Calculated properties

crystal  symmetry  system  method  remark  result  lab value
BaOsF6  R-3  -  HSE  -  largest spin moment on one atom 1.256 μB  -
CsCrVCl₆  P312  -  r²SCAN  -  largest spin moment on one atom 2.967 μB  -
trirutile zinc tantalate  -  C substituting for O (site 1 of 2), 8.33% C doping  HSE  doubtful: two programs disagree under PBEsol  largest spin moment on one atom 1.036 μB  -
TaNbO5  P21/m  N substituting for O (next to 3 Nb), 10% N  r²SCAN  doubtful  largest spin moment on one atom 0.560 μB  -
L12 FePd₃  -  Ta substituting for Pd, 1 in every 24 substituted  GGA-PBEsol  -  largest spin moment on one atom 3.286 μB  -
Ti2WAgAl8  P4mm  Ge substituting for Al (next to 8 Al and 4 W), 1 in 16  r²SCAN  doubtful: a missing or small moment may come from starting with too little spin, or none  largest spin moment on one atom 0.000 μB  -
CuSbF₆ (copper(I) hexafluoroantimonate)  Fm3̄m  -  HSE  -  largest spin moment on one atom 0.000 μB  -
CuB₂C₈N₈ (copper(II) tetracyanoborate)  C2/m  2D sheet, thickness of 2 layers  HSE06+D3  -  largest spin moment on one atom 0.791 μB  -
Fe2BiSbO8  Immm  -  HSE  not the ground state  largest spin moment on one atom 4.215 μB; energy of mixing from FeBiO4 and FeSbO4 in the Cmmm structure 3.544 meV/atom  -
NaCuF₃ (sodium copper trifluoride)  Pnma  -  r2SCAN+D4  -  largest spin moment on one atom 0.786 μB  -
Ir₂MnTe₆ (010) surface  C2/m  4.0 Å thick film  HSEsol  -  largest spin moment on one atom 4.441 μB  -
MgCr2O4  Cmcm  -  r2SCAN+rVV10  not the ground state  largest spin moment on one atom 2.544 μB  MgCr2O4 (phase not stated): ordered moment 2.63 μB (for Cr, 4.2 K)
In₂Ga₆Se₇S  P3m1  As substituting for Se (site 3 of 7), 1 in every 21 substituted  HLE16  -  largest spin moment on one atom 0.272 μB  -
Ag₆NiF₈  R3̄  -  HSE  -  largest spin moment on one atom 1.776 μB  -
NaNiAsO₄  P1̄  -  r²SCAN  -  largest spin moment on one atom 1.689 μB  -
WMo₂Cr (110) surface  F4̄3m  6.5 Å thick film  GGA-PBEsol  -  largest spin moment on one atom 0.848 μB  -
NaCuMnSe₂  Cm  -  BLYP  -  largest spin moment on one atom 4.136 μB  -
GdZnAsO  P4/nmm  -  BEEF-vdW  -  largest spin moment on one atom 6.738 μB  -
TiMnO₄ (100) surface  I4̄m2  5.6 Å thick film  GGA-PBEsol  -  largest spin moment on one atom 2.279 μB  -
CrPS₃Te  C2/m  2D sheet, thickness of 2 layers  mTASK  -  largest spin moment on one atom 3.451 μB  -
K₃FeO₂  P4₁2₁2  -  PBEsol+SOC  -  largest spin moment on one atom 2.735 μB; largest orbital moment on one atom, in size 0.031 μB  -
K₂MnCl₄Br₂  I4/mmm  -  OFR2  -  largest spin moment on one atom 2.937 μB  -
VS₂N₃Cl₂  P1̄  P substituting for N (next to 1 S and 1 V), 16.7% P doping  r2SCAN+D3(BJ)  doubtful: differences from other cells or methods may come from unequal k-meshes, smearings or other settings  largest spin moment on one atom 0.873 μB  -
Bi2Ge3O9  P63/m  Re substituting for Bi, 1 in 4  HSE  doubtful: two programs disagree under PBEsol  largest spin moment on one atom 1.178 μB  -